Calculated properties

Q: What does a learned potential, which relaxed it where DFT didn't give for BBe2BrO3 (R3)?
A: The volume after relaxation with a machine-learning potential only is 14.08 Å3/atom, the MLIP formation energy of the MLIP-relaxed structure is -2.588 eV atom⁻¹ and the ΔE_hull from MLFF-only structural relaxation is 36 meV atom⁻¹.